Computed values

[r²SCAN] Cl at the Σ11 (113)[1-10] symmetric tilt grain boundary in fcc Cu, most stable interstitial site, one solute atom per 0.85 nm² (remark: this method missed its lab check): segregation energy ΔE_seg from a bulk Cu substitutional site (negative if bound) = 0.86 eV